DFT results

Compound, Symmetry, Theory, Formation energy [eV/atom]
RbKAuBi, P21/m, DFT (LDA), -0.43